Computed values

optB86b-vdW on r2SCAN geometries run on TaN (space group P-6m2), Ge on Ta's site (remark: not checked against measurements) finished: Ge impurity formation energy, referenced to bulk Ge and bulk Ta = 4.40 eV